{"compound": "tetragonal Si2C3", "space_group": "I-4m2", "system": "uniaxial strain ∥ [001]: +2.4%, transverse dimensions constant", "method": "LDA", "me* [mₑ]": 0.37}